First-principles data

HSE06 with spin-orbit coupling predicts that BiTlO$_{2}$ (Cm) has a proportion of conduction band edge spin polarization along one axis, HSE06 hybrid functional of 94 %, a HSE06 spin splitting at the conduction band minimum of 129 meV, a bandgap calculated using HSE06 with SOC of 0.81 eV, a spin splitting at the top of the valence band with the HSE06 hybrid functional of 71 meV, a linear spin-splitting coefficient at the conduction band minimum (HSE06) of 1.50 eV Å and an overall proportion of CBM spin polarization along one axis from HSE06 of 93 %.